SrMgZn2H4F4 (Cmmm, orthorhombic); optB86b-vdW (remark: doubtful: it includes the strain energy of another functional's geometry); mixing enthalpy with respect to Cmmm SrMgZn2F8 and Cmmm SrMgZn2H8: -27.94 meV/atom